When P63mc AlN containing 1.3×10²¹ cm⁻³ of Te_N substitutional defects (2.78% of N sites) (neutral-dopant supercell, cell held at the pristine r2SCAN lattice, mirror-only site symmetry, spin-orbit coupling omitted) is calculated with TASK on r²SCAN geometries (remark: not checked against measurements; the valence band edge is ill-defined), the computed ε̄_p(maj) − EV of the in-gap Te p level, majority spin is 0.58 eV, the computed majority-spin Te p in-gap band minimum relative to the VBM is 0.34 eV, the computed top of the spin-majority Te p states within the gap relative to the valence band maximum is 1.04 eV, the filling fraction of the majority-spin Te p impurity level within the gap is 100 % and the Te-projected weight of the majority-spin Te p level within the bandgap is 41 %.